Computed values

scalar-relativistic MP2 run on isolated Na⁰–Te⁰ atom pair, spin treatment: unrestricted, state: lowest found (remark: unlike r2SCAN's) finished: net number of unpaired spins (0.3 Å apart) = 1
HSE06 on r²SCAN geometries run on amorphous InGaZnO4 (cooled at 270 K/ps), H atom (neighbours Ga at 1.79 Å (which has 5 O), In at 1.97 Å (5 O); nearest O at 2.45 and 2.56 Å) at an O vacancy holding one H (charge 0; as H on metal; the missing O was bonded to 2 In and 1 Ga; nearest metals In at 2.0 Å, Zn at 2.2 Å, Zn at 2.6 Å, Zn at 2.7 Å and Ga at 2.9 Å) (remark: not checked against measurements; a learned potential made the glass; it may ionize in a larger cell) finished: isotropic ¹H hyperfine coupling = 26.6 MHz, principal ¹H hyperfine value (smallest in size) = 24.7 MHz, principal ¹H hyperfine value (middle in size) = 25.8 MHz, principal ¹H hyperfine value (largest in size) = 29.2 MHz
r²SCAN+rVV10 run on Gd substituting for Hf at a (011)-oriented head-to-tail 90° domain wall in ferroelectric orthorhombic HfO2 (Pca21), twin law (a,c,b) exchanging the b and c axes, defect in the -1 charge state at (0.5, 0.5, 0) of the nonpolar parent structure, one every 74 Å² of wall, wall migration path keeping each O in its own cation tetrahedron (remark: not checked against measurements; the periodic cell distorts the wall's potential step; the wall slides freely from some places; uncorrected for its images' field, which can attract the wall) finished: barrier for the wall to step through the defect (easier direction) = 0.014 eV, barrier for the wall to step through the defect (harder direction) = 0.170 eV, highest overall climb for the wall to pass the defect (easier direction) = 0.263 eV, highest overall climb for the wall to pass the defect (harder direction) = 0.294 eV
B3LYP-D4/C-PCM run on intermediate in the aqueous cleavage of the Ge-Ge bond of GeH2(GeH3)-GeH3 (a cluster model of germanium) by F⁻, 3 further explicit waters, etchant at 1 mol/L, direct path with no adduct; at this point: with the bond broken and a new group on the center finished: Ge-Ge distance (bond to the leaving group) = 3.653 Å, Ge-F distance (new bond) = 1.881 Å, angle between the new bond and the bond to the leaving group = 165 degrees
ωB97X-D3(BJ) run on gaseous SiMe2(NHtBu)⁺, singlet, cation of: (tert-butylamido)dimethylsilicon finished: Si-C distance (center to ligand) = 1.829 Å, Si-N distance = 1.646 Å, C-Si-C angle = 119 degrees, smallest C-Si-N angle = 116 degrees, largest C-Si-N angle = 125 degrees
r²SCAN+rVV10 run on single In atom on freestanding 1T-ZrS2 monolayer with one S vacancy in the top S layer, at the top of the penetration barrier (remark: the spin state depends on the k-mesh; the saddle is unconfirmed) finished: Hirshfeld moment of In = 0.01 μB, net spin moment = 1 μB
hybrid DFT (HSE06) run on monoclinic HfO2 [P21/c], C on O's site, threefold O site, charge +4, C relaxed off the site, like an interstitial beside a vacancy finished: distance from C to Hf (the nearest Hf among the neighbors of C and of its starting site) = 2.51 Å, stretching force constant between C and Hf (the nearest Hf among the neighbors of C and of its starting site) = 3.0 eV/Å², distance from C to Hf (the 2nd nearest Hf among the neighbors of C and of its starting site) = 2.51 Å, stretching force constant between C and Hf (the 2nd nearest Hf among the neighbors of C and of its starting site) = 3.3 eV/Å², distance from C to Hf (the 3rd nearest Hf among the neighbors of C and of its starting site) = 2.67 Å, stretching force constant between C and Hf (the 3rd nearest Hf among the neighbors of C and of its starting site) = 3.3 eV/Å²
r²SCAN+rVV10 run on bare Mo(110), surface Mo atom (bonded to 10 Mo, and to O of the adsorbate; 0.1 Å above the adsorbate-free surface's top heavy atom; one of 6 alike) beside intact adsorbed RuO4, coverage 0.89 per nm² (remark: partly dissociated, with a bond stretched by over 18%; at best metastable, as a reacted form is lower) finished: shortest bond length Mo-Mo = 2.66 Å, longest bond length Mo-Mo = 3.21 Å, bond length Mo-O (to the adsorbate) = 2.16 Å